We ran r²SCAN on Ta3NbFe8 intermetallic (R3m, #160) and found that its distance between nearest iron atoms is 2.42 Å, its closest Ta–Fe contact distance is 2.83 Å and its closest Nb–Fe contact distance is 2.85 Å.